Al$_3$B$_5$As$_8$ [Cm], biaxially strained by -2% in the (010) plane
functional: PET-MAD-S 1.6 (machine-learned potential)
total energy per atom referenced to zero strain: 9.383 meV atom⁻¹
mean biaxial stress (tension positive): -4.535 GPa